r2SCAN+SOC run on ZrOs2 (P6_3/mmc) finished: electronic density of states near the Fermi level (within about 0.4 eV) = 0.843 states/eV per atom
DFT (PBEsol) run on TaNbCN (P3m1), S substituting for C, 1 in 9 finished: electronic density of states near the Fermi level (within about 0.4 eV) = 0.447 states/eV per atom
r2SCAN meta-GGA run on Nb3WSi8 (Immm), neutral vacancy on the Nb sublattice (V_Nb) (site 2 of 2), 36-atom cell finished: electronic density of states near the Fermi level (within about 0.4 eV) = 0.369 states/eV per atom
DFT (PBE) run on Li2Ag3Au3 (P-6m2), Li-site Ga (Ga_Li) (site 2 of 2), 25% Ga (remark: doubtful: the k-mesh, or the interpolation on it, may be too coarse) finished: electronic density of states near the Fermi level (within about 0.4 eV) = 0.303 states/eV per atom
DFT (PBEsol) run on fluorite-type Al2Cu, Cu-site Fe (Fe_Cu), 1 in 8 finished: electronic density of states near the Fermi level (within about 0.4 eV) = 0.368 states/eV per atom, near-EF spin polarization = -8.59 %, net μ_spin per cell = 1.143 Bohr magnetons, largest single-site spin moment (m_max) = 0.957 Bohr magnetons
DFT (PBE) run on Co3NiSi8 (I4/mmm), neutral vacancy on the Co sublattice (V_Co) (site 1 of 2), 24-atom cell finished: electronic density of states near the Fermi level (within about 0.4 eV) = 0.246 states/eV per atom
GFN1-xTB (tight binding) run on 1T-PtSe2, under +1.5% of biaxial strain in the (0001) plane (remark: doubtful: the average over energy may be far from the value at the Fermi level itself, and can even change the other way) finished: electronic density of states near the Fermi level (within about 0.4 eV) = 0.418 states/eV per atom
DFT (PBE) run on HfWN2 (P-6m2) finished: electronic density of states near the Fermi level (within about 0.4 eV) = 0.182 states/eV per atom
r2SCAN meta-GGA run on V2Mo8Ge3Si3 (C2), neutral vacancy on the Mo sublattice (v_Mo) (9-fold site), 32-atom cell finished: electronic density of states near the Fermi level (within about 0.4 eV) = 0.622 states/eV per atom
rSCAN run on ZrMoWN3 (Cmc2_1) finished: electronic density of states near the Fermi level (within about 0.4 eV) = 0.276 states/eV per atom
DFT (PBE) run on AgCuIn4 (I422), Ag-site Pt (Pt_Ag), 1 in 4 finished: electronic density of states near the Fermi level (within about 0.4 eV) = 0.399 states/eV per atom
TPSS run on ZrMn4Al8 (I4/mmm) finished: electronic density of states near the Fermi level (within about 0.4 eV) = 0.607 states/eV per atom